pristine Ir(111), surface Ir atom (bonded to 9 Ir, and to Cl of the adsorbate; level with the adsorbate-free surface's top heavy atom; one of 3 alike) beside reacted ClF3 (split into Cl (on Ir) and 3 × F (on Ir)), adsorbed at a surface density of 0.98 × 10¹⁴ per cm² by r2SCAN ΔSCF on r2SCAN+rVV10 geometries (remark: its lab check passed, but had no case like this; other products may be lower) → core-level Ir 4f7/2 binding energy (from the Fermi level, calibrated to one measured line) 60.42 eV, core-level Ir 4f7/2 binding-energy shift (relative to the substrate's own line) -0.38 eV, initial-state part of the Ir 4f7/2 shift (relative to the substrate's own line) -0.39 eV, final-state (screening) part of the Ir 4f7/2 shift (relative to the substrate's own line) 0.01 eV